First-principles data

formula & system & theory & remark & solute binding energy relative to a substitutional site in bulk Mo, negative if bound [eV] \\
\hline
Y at the Σ7 (321)[-111] symmetric tilt grain boundary in bcc Mo & substituting on the most compressed Mo site, one solute atom per 0.93 nm² & r2SCAN & this method missed its lab check & 0.09 \\